{"compound": "RbKMg2H6", "space_group": "P4/mmm", "method": "r²SCAN", "average QTAIM charge of Rb [e]": 0.75, "average QTAIM charge of K [e]": 0.79, "average QTAIM charge of Mg [e]": 1.65, "average QTAIM charge of H [e]": -0.81}
{"compound": "Rh₂CuO₄", "space_group": "I4₁/amd, #141", "method": "r²SCAN", "compression modulus [GPa]": 176}
{"compound": "Au₄RbCsP₂", "space_group": "I4̄m2, #119", "method": "r2SCAN+rVV10", "basal-plane hole effective mass [m_0]": 0.48, "m*_h,∥c [m_0]": 2.3}
{"compound": "Nb₄Zr₂C₃P₃", "space_group": "C2/c, #15", "method": "r²SCAN", "DOS at E_F [per eV per atom]": 0.26}
{"compound": "NpCs₂Br₈", "space_group": "C2/m, #12", "method": "r2SCAN+rVV10", "net spin moment [Bohr magnetons per atom]": 0.27}
{"compound": "AlGa₂Au₄Ba", "space_group": "R3̄m, #166", "method": "r²SCAN", "CIE 1976 lightness": 84, "a* (CIELAB colour)": 1, "b* value": -1, "metric chroma C*_ab": 1}
{"compound": "AuIn5Se8", "space_group": "F-43m", "method": "r2SCAN+rVV10", "remark": "metallic, and in good metals electrons carry most of the heat", "Pugh ratio (K/G)": 4.18, "longitudinal elastic wave velocity (v_l) [km/s]": 3.68, "transverse speed of sound [km/s]": 1.57, "Debye-averaged speed of sound [km/s]": 1.77, "Debye temp. [K]": 178, "theoretical minimum κ_L [W/(m·K)]": 0.43}
{"compound": "NpCo2B6", "space_group": "Immm", "method": "r²SCAN", "6d-projected electron count per Np site in the occupied bands": 2.3, "mean energy of the filled neptunium 6d states measured from the Fermi level [eV]": -5.12, "5f-projected electron count per Np site in the occupied bands": 4.1, "mean energy of the filled neptunium 5f states measured from the Fermi level [eV]": -1.10, "3d-projected electron count per Co site in the occupied bands": 7.8, "mean energy of the filled cobalt 3d states measured from the Fermi level [eV]": -2.76}
{"compound": "MoSc₂Sr₃O₉", "space_group": "C2/m, #12", "method": "r²SCAN", "ΔE(VB1–VB2) [eV]": 0.00}
{"compound": "As₈Te₉", "space_group": "R3̄m, #166", "method": "r2SCAN+rVV10", "interband ε_2 at 0.5 eV": 31, "interband ε_2 at 0.75 eV": 46, "interband ε_2 at 1 eV": 65, "interband ε_2 at 1.25 eV": 74, "interband ε_2 at 1.5 eV": 85, "interband ε_2 at 2 eV": 61}
{"compound": "PaGaRbCl₆", "space_group": "P3̄1c, #163", "method": "r2SCAN+rVV10", "5f-projected electron count per Pa site in the occupied bands": 1.8, "protactinium 5f band centre (filled states only, valence band top at zero) [eV]": -1.58, "3p-projected electron count per Cl site in the occupied bands": 5.4, "chlorine 3p band centre (filled states only, valence band top at zero) [eV]": -4.07}
{"compound": "Zr3AlN", "space_group": "Cmcm", "method": "r²SCAN", "EFG tensor eigenvalue V_zz for Al [×10²¹ V/m²]": 2.77, "EFG asymmetry parameter η at the Al site": 0.62, "unsigned quadrupole coupling constant (QCC) of Al [MHz]": 9.82, "highest NQR transition frequency for Al [MHz]": 2.77, "EFG tensor eigenvalue V_zz for N [×10²¹ V/m²]": -0.48, "EFG asymmetry parameter η at the N site": 0.10}
{"compound": "argyrodite-type Ag₈SiS₆", "space_group": "Pna2₁, #33", "method": "r²SCAN", "electron m* (∥ a) [m_0]": 0.24, "electron effective mass along the c axis [m_0]": 0.25, "electron effective mass m_e* along the b direction [m_0]": 0.27}
{"compound": "PdAuZn2", "space_group": "P4/mmm", "method": "r²SCAN", "compression modulus [GPa]": 147}
{"compound": "C₁₁H₁₇NO₄", "space_group": "Cc, #9", "method": "r2SCAN+rVV10", "closest H–N contact distance [Å]": 1.02, "closest H–O contact distance [Å]": 1.02, "closest C–H contact distance [Å]": 1.09, "closest C–O contact distance [Å]": 1.23, "closest C–N contact distance [Å]": 1.35, "shortest C–C bond length [Å]": 1.49}
{"compound": "TaAmO₂N", "space_group": "Ama2, #40", "method": "r²SCAN", "resistivity–mean free path product along the worst axis [×10⁻¹⁶ Ω m²]": 364}
{"compound": "Cu₂LaSrSb₂", "space_group": "P3̄m1, #164", "method": "r2SCAN+rVV10", "R(450 nm) [%]": 40, "R(550 nm) [%]": 48, "R(633 nm) [%]": 46, "R(650 nm) [%]": 47}
{"compound": "AgSe₂Cl", "space_group": "P2₁/c, #14", "method": "r2SCAN+rVV10", "EFG tensor eigenvalue V_zz for Ag [×10²¹ V/m²]": 2.68, "EFG asymmetry parameter η at the Ag site": 0.60, "EFG tensor eigenvalue V_zz for Cl [×10²¹ V/m²]": -8.05, "EFG asymmetry parameter η at the Cl site": 0.40, "unsigned quadrupole coupling constant (QCC) of Cl [MHz]": 15.9, "highest NQR transition frequency for Cl [MHz]": 8.16}
{"compound": "Ga₂Ru₂LaC", "space_group": "P4/mmm, #123", "method": "r²SCAN", "resistivity–mean free path product along the worst axis [×10⁻¹⁶ Ω m²]": 14.5}
{"compound": "Ga₉Co₂La", "space_group": "P6/mmm, #191", "method": "r²SCAN", "interband ε_2 at 0.5 eV": 50, "interband ε_2 at 0.75 eV": 26, "interband ε_2 at 1 eV": 34, "interband ε_2 at 1.25 eV": 44, "interband ε_2 at 1.5 eV": 50, "interband ε_2 at 2 eV": 35}
{"compound": "Mg₂Rb₃Cl₇", "space_group": "I4/mmm, #139", "method": "r2SCAN+rVV10", "electron band mass [m_0]": 0.44}
{"compound": "SnAlSc₄N", "space_group": "Cmcm, #63", "method": "r²SCAN", "EFG tensor eigenvalue V_zz for Al [×10²¹ V/m²]": -0.36, "EFG asymmetry parameter η at the Al site": 0.04, "unsigned quadrupole coupling constant (QCC) of Al [MHz]": 1.28, "highest NQR transition frequency for Al [MHz]": 0.385, "EFG tensor eigenvalue V_zz for Sn [×10²¹ V/m²]": -3.94, "EFG asymmetry parameter η at the Sn site": 0.08}
{"compound": "Na6CeO5", "space_group": "I4mm", "method": "r2SCAN + SOC", "SOC-induced valence-band spin splitting [meV]": 0.00, "spin-splitting energy ΔE (CB) [meV]": 1}
{"compound": "CuPdZrMg", "space_group": "F4̄3m, #216", "method": "r²SCAN", "mean atoms-in-molecules (AIM) basin volume for Mg [Å3]": 5.7, "mean atoms-in-molecules (AIM) basin volume for Zr [Å3]": 14.7, "mean atoms-in-molecules (AIM) basin volume for Pd [Å3]": 26.3, "mean atoms-in-molecules (AIM) basin volume for Cu [Å3]": 20.4}
{"compound": "Pd₃Mg₂Sr", "space_group": "P6/mmm, #191", "method": "r²SCAN", "mean atoms-in-molecules (AIM) basin volume for Sr [Å3]": 20.2, "mean atoms-in-molecules (AIM) basin volume for Mg [Å3]": 6.5, "mean atoms-in-molecules (AIM) basin volume for Pd [Å3]": 28.8}
{"compound": "PtO₂", "space_group": "R3̄m, #166", "method": "r2SCAN+rVV10", "effective mass of electrons in the (001) plane [m_0]": 0.89, "electron effective mass along the c axis [m_0]": 1.2}
{"compound": "C₄H₆PtS₆", "space_group": "P2₁/c, #14", "method": "r2SCAN+rVV10", "electron band mass [m_0]": 1.70}
{"compound": "CeRb₂As₂O₆", "space_group": "P3̄m1, #164", "method": "r²SCAN", "hull distance [meV atom⁻¹]": 28, "cohesive energy (E_coh) [eV per atom]": 4.75, "D_calc [g cm⁻³]": 4.04}
{"compound": "Co5GaAl4", "space_group": "P4/mmm", "method": "r²SCAN", "volume per atom [Å3/atom]": 11.4}
{"compound": "BiAlO3", "space_group": "Pcca", "method": "r²SCAN", "hydrostatic pressure coefficient of the energy gap [meV/GPa]": -1.0, "theoretical band-gap deformation potential dE_g/d ln V [eV]": 0.10, "theoretical logarithmic volume derivative of the minimum direct bandgap [eV]": -0.46, "incompressibility K [GPa]": 94.0}
{"compound": "IrInScO₆", "space_group": "P3̄1c, #163", "method": "r²SCAN", "energy offset ΔE to the next same-spin valence band [eV]": 0.00}
{"compound": "NbGa₂Sr₃O₉", "space_group": "P3̄m1, #164", "method": "r²SCAN", "closest Ga–O contact distance [Å]": 1.96, "closest Nb–O contact distance [Å]": 1.97, "closest Sr–O contact distance [Å]": 2.73}